silicon vacancy on the silicon-terminated (211) face of Ta2Si in the CuAl2 structure, outermost atoms shifted to the lowest-energy configuration found without enlarging the as-cut cell by RPBE + transition-state theory with r2SCAN vibrations (remark: the same calculation in r2SCAN missed its lab check on pure metals' adatoms; this form of the face wouldn't be stable in equilibrium) -> log10 of the defect diffusion coefficient along [-111] in cm²/s at 300 °C -12.6, log10(δD_s / cm³ s⁻¹) at 100 °C along [-111], stoichiometric crystal -31.6, log10(δD_s / cm³ s⁻¹) at 300 °C along [-111], stoichiometric crystal -24.0, log10(δD_s / cm³ s⁻¹) at 400 °C along [-111], stoichiometric crystal -21.9
Al adatom on Al/Ni-terminated D513 Ni2Al3(01-11), unreconstructed surface, lowest-energy termination by PBEsol + transition-state theory with r2SCAN vibrations (remark: the same calculation in r2SCAN missed its lab check on pure metals' adatoms; this ideal face wouldn't be stable in equilibrium) -> log10 D_defect (cm²/s) at 300 °C, ⊥ [100] -7.2, log10 of the surface mass-transport diffusivity δD (cm³/s) at 100 °C across [100], stoichiometric crystal -21.8, log10 of the surface mass-transport diffusivity δD (cm³/s) at 300 °C across [100], stoichiometric crystal -17.5, log10 of the surface mass-transport diffusivity δD (cm³/s) at 400 °C across [100], stoichiometric crystal -16.3
Si adatom on RhSi(101) (MnP-type, Rh/Si-terminated), outermost atoms shifted to the lowest-energy configuration found without enlarging the as-cut cell by r2SCAN + transition-state theory with r2SCAN vibrations (remark: this method missed its lab check on pure metals' adatoms) -> log10 of the defect diffusion coefficient along [010] in cm²/s at 300 °C -5.3, log10(δD_s / cm³ s⁻¹) at 100 °C along [010], stoichiometric crystal -28.0, log10(δD_s / cm³ s⁻¹) at 300 °C along [010], stoichiometric crystal -21.6, log10(δD_s / cm³ s⁻¹) at 400 °C along [010], stoichiometric crystal -19.8
Al_ads on the Al/Cu-terminated (001) surface of CuAl (C2/m), β = 125° unit cell, ideal cut with the energetically most stable termination by RPBE + transition-state theory with r2SCAN vibrations (remark: the same calculation in r2SCAN missed its lab check on pure metals' adatoms) -> log10 D_defect (cm²/s) at 300 °C, ⊥ [0-10] -9.3, log10 of the surface mass-transport diffusivity δD (cm³/s) at 100 °C across [0-10], stoichiometric crystal -25.0, log10 of the surface mass-transport diffusivity δD (cm³/s) at 300 °C across [0-10], stoichiometric crystal -19.4, log10 of the surface mass-transport diffusivity δD (cm³/s) at 400 °C across [0-10], stoichiometric crystal -17.9
PdSi (Pnma), Pd-Si divacancy by PBEsol + transition-state theory with r2SCAN vibrations (remark: the same calculation in r2SCAN missed its lab check on diffusion in compounds; a lower path may exist) -> base-10 logarithm of the b-axis defect diffusivity in cm²/s at 300 °C -8.7
ScSi (scandium monosilicide) (Cmcm, orthorhombic), Sc_Si–V_Si defect complex by RPBE + transition-state theory with r2SCAN vibrations (remark: the same calculation in r2SCAN missed its lab check on diffusion in compounds) -> log₁₀ of the defect's own diffusivity parallel to a (cm²/s, not multiplied by defect concentration) at 300 °C -26.7
PtAl2 (platinum dialuminide) (Fm-3m, cubic), Pt_Al–V_Al defect complex by PBEsol + transition-state theory with r2SCAN vibrations (remark: the same calculation in r2SCAN missed its lab check on diffusion in compounds; its lowest form is 2 × Al vacancy plus Pt interstitial; a lower path may exist) -> lg D of the migrating defect, D in cm² s⁻¹, 300 °C -15.2
TiSi2 (titanium disilicide) (Fddd, orthorhombic), Ti_i, lattice parameters ordered a < b < c by PBEsol + transition-state theory with r2SCAN vibrations (remark: the same calculation in r2SCAN missed its lab check on diffusion in compounds) -> log₁₀ of the defect's own diffusivity parallel to a (cm²/s, not multiplied by defect concentration) at 300 °C -10.7